DFT results

intermetallic MnFe (P4/mmm), +2.4% uniaxial strain along [001] / DFT-PBE (remark: doubtful) / calculated E_g: 0.00 eV
B13Ge2 (R-3m) / DFT-PBE / calculated E_g: 0.00 eV